Calculations on the interstitial-substitutional O-P pair (P on the Ru site) in ruthenium metal (Ru) (P6_3/mmc) (96-atom host supercell, defects separated by 1.66 Å, no host atom adjacent to both, 3 ruthenium atoms next to the oxygen) with RPBE on rescaled r2SCAN geometries (remark: not checked against measurements) yield a binding energy Eb (positive values indicate an attractive interaction) of 1.296 eV. Calculations on one Sr atom on free-standing pristine monolayer GaSe with r2SCAN+rVV10 (remark: this method missed its lab check) yield a depth of the deepest binding site below the free-atom energy (positive if bound) of 1.74 eV, a relative energy of the permeation transition state (reference: isolated atom) of 0.37 eV, an E_f at the lowest-energy site (μ_Sr = bulk Sr) of 0.24 eV and an energy relative to bulk Sr at the transition state for passing through of 2.35 eV. Calculations on the C-O interstitial pair in tungsten (W) (Im-3m) (108-site cell, d(C–O) = 2.95 Å, 1 host neighbor in common, CN(C–W) = 6, CN(O–W) = 4) with r2SCAN (remark: not checked against measurements; the interaction reaches far, so further shells and periodic images may matter) yield a binding energy Eb (positive values indicate an attractive interaction) of 0.469 eV. Calculations on the substitutional-interstitial Ir-H pair (Ir on the Cu site) in copper (Cu) (Fm-3m) (supercell size: 108 sites) with RPBE on rescaled r2SCAN geometries (remark: not checked against measurements) yield a binding energy (most stable structure identified, positive for attraction and negative for repulsion) of 0.196 eV.